Task: estimate the rev-vdW-DF2 result for SnCdO2 (Cm, monoclinic).
Answer: mean distance from the Cd site to its 2 nearest neighbours 2.320 Å